r2SCAN+rVV10 run on a shorted capacitor of polar (Pca21) Hf0.5Zr0.5O2 (111) between Ru(0001) electrodes, 6 cation planes thick, ordered alloy, hcp Ru strained to fit the film, abrupt single-domain model, polarization counted from cubic fluorite, with Pt in place of the metal of the electrode's first plane at its top interface, polarized toward the top interface, at the interface that the polarization points away from (remark: not checked against measurements) finished: height of the first electrode layer above the film's outermost cations = 2.89 angstrom, interface-plane rumpling on the electrode side = 0.15 angstrom, σ_Bader (electrode half next to the interface) = 1.25 e/nm², average net Bader charge of the outermost O in the film = -1.24 e, maximum height of the film's O atoms above its outermost cation plane = 0.98 angstrom
r2SCAN+rVV10 run on short-circuited Pt/BaTiO3/Pt heterostructure (tetragonal P4mm film, all layers (001)-oriented), 17 cation planes thick, ending in BaO, fcc Pt strained to fit the film, abrupt single-domain model, with Ca in place of all the outermost cations at its top interface, polarized away from the top interface, reached by spontaneous reversal from the opposite polarity, at the interface that the polarization points toward (remark: not checked against measurements) finished: height of the first electrode layer above the film's outermost cations = 3.13 angstrom, interface-plane rumpling on the electrode side = 0.04 angstrom, σ_Bader (electrode half next to the interface) = -1.68 e/nm², average net Bader charge of the outermost O in the film = -1.23 e, maximum height of the film's O atoms above its outermost cation plane = -0.16 angstrom
r2SCAN+rVV10 run on a shorted capacitor of wurtzite Zn0.67Mg0.33O (0001) between Al-ended IrAl(001) electrodes, 8 cation planes thick, ordered alloy with zigzag chains of the rarer cation, CsCl-type IrAl strained to fit the film, single domain, at the interface that the polarization points away from (remark: not checked against measurements; the electrode is strained by up to 6.2%; an interface reacted) finished: height of the first electrode layer above the film's outermost cations = 2.45 angstrom, interface-plane rumpling on the electrode side = 0.05 angstrom, σ_Bader (electrode half next to the interface) = 7.55 e/nm², average net Bader charge of the outermost O in the film = -1.54 e, maximum height of the film's O atoms above its outermost cation plane = 0.70 angstrom
r2SCAN+rVV10 run on shorted MIM capacitor with a wurtzite Al0.67Sc0.33N(0001) dielectric and Mo(110) electrodes, 8 cation planes thick, ordered alloy with zigzag chains of the rarer cation, bcc Mo strained to fit the film, abrupt single-domain model, with 1 N removed and 1 O added for each outermost cation at its top interface, polarized toward the top interface, at the interface that the polarization points away from (remark: not checked against measurements) finished: height of the first electrode layer above the film's outermost cations = 2.55 angstrom, interface-plane rumpling on the electrode side = 0.29 angstrom, σ_Bader (electrode half next to the interface) = 3.20 e/nm², average net Bader charge of the outermost N in the film = -2.02 e, maximum height of the film's N atoms above its outermost cation plane = 0.86 angstrom
r2SCAN+rVV10 run on shorted MIM capacitor with a wurtzite Al0.67Sc0.33N(0001) dielectric and W(110) electrodes, 8 cation planes thick, ordered alloy with zigzag chains of the rarer cation, bcc W strained to fit the film, abrupt single-domain model, with 1/3 N added for each outermost cation at its top interface, polarized away from the top interface, at the interface that the polarization points away from (remark: not checked against measurements) finished: height of the first electrode layer above the film's outermost cations = 2.72 angstrom, interface-plane rumpling on the electrode side = 0.82 angstrom, σ_Bader (electrode half next to the interface) = 7.83 e/nm², average net Bader charge of the outermost N in the film = -1.85 e, maximum height of the film's N atoms above its outermost cation plane = 2.80 angstrom
r2SCAN+rVV10 run on orthorhombic (Pca2_1) Hf0.5Zr0.5O2(001) ferroelectric capacitor with Ti-terminated TiN(111) electrodes at zero bias, 8 cation planes thick, ordered alloy, rock-salt TiN strained to fit the film, abrupt single-domain model, polarization counted from cubic fluorite, with Ru in place of the metal of the electrode's first plane at its top interface, polarized toward the top interface, at the interface that the polarization points away from (remark: not checked against measurements) finished: height of the first electrode layer above the film's outermost cations = 2.82 angstrom, interface-plane rumpling on the electrode side = 0.20 angstrom, σ_Bader (electrode half next to the interface) = 5.69 e/nm², average net Bader charge of the outermost O in the film = -1.40 e, maximum height of the film's O atoms above its outermost cation plane = 1.73 angstrom
r2SCAN+rVV10 run on shorted capacitor of polar (Pca21) Hf0.5Zr0.5O2 (001) on Ti-ended TiN(111) and under Mo(110), 8 cation planes thick, ordered alloy, rock-salt TiN and bcc Mo strained to fit the film, abrupt single-domain model, polarization counted from cubic fluorite, polarized away from the top interface, at the interface that the polarization points toward (remark: not checked against measurements; the film became distorted at an interface; the film reconstructed here) finished: height of the first electrode layer above the film's outermost cations = 2.64 angstrom, interface-plane rumpling on the electrode side = 0.19 angstrom, σ_Bader (electrode half next to the interface) = 5.90 e/nm², average net Bader charge of the outermost O in the film = -1.42 e, maximum height of the film's O atoms above its outermost cation plane = 1.56 angstrom
r2SCAN+rVV10 run on a shorted capacitor of tetragonal (P4mm) KNbO3 (001) between TiN(001) electrodes, 16 cation planes thick, ending in NbO2 below and KO above, rock-salt TiN strained to fit the film, started as one domain, polarized toward the top interface, polarity named as it started, at the interface that the polarization points away from (remark: not checked against measurements; the electrode is strained by up to 6.0%; the film split into two opposed domains, so its polarization and field are only means) finished: height of the first electrode layer above the film's outermost cations = 2.33 angstrom, interface-plane rumpling on the electrode side = 0.18 angstrom, σ_Bader (electrode half next to the interface) = 1.72 e/nm², average net Bader charge of the outermost O in the film = -1.27 e, maximum height of the film's O atoms above its outermost cation plane = 0.24 angstrom